Calculations on tetragonal Na₂WO₄ (I4̄2m, no. 121) with r2SCAN yield a static dielectric constant of 3.9. When Na2WO4 (Fd-3m) is measured, the static permittivity is 5.6 (ceramic, microwave frequency).